Calculated properties

Q: What does transition-state theory on r2SCAN+rVV10 give for the reaction SiHCl3(g) → SiCl3* + H* (dissociative adsorption) at two neighbouring atoms of a step's edge (bare Si and bare Si) on otherwise H-terminated Si(001)-(2×1) with nonrebonded SB steps (4.73 nm² cell) (remark: this method missed its lab check on barriers; a spin crossing wasn't calculated; its electronic state is in doubt)?
A: The log₁₀ of the rate of crossing the barrier from the gas, per free site, in s⁻¹, at p = 1 Torr and T = 400 °C is 0.5, the log₁₀ of the rate of crossing the barrier from the gas, per free site, in s⁻¹, at p = 1 Torr and T = 600 °C is 0.8, the log₁₀ of the rate of crossing the barrier from the gas, per free site, in s⁻¹, at p = 1 Torr and T = 800 °C is 1.1, the log₁₀ of the rate of crossing the barrier from the gas, per free site, in s⁻¹, at p = 1 Torr and T = 1000 °C is 1.3, the log10[k(400 °C)/s⁻¹], starting from the adsorbed state is 9.0 and the log10[k(600 °C)/s⁻¹], starting from the adsorbed state is 9.8.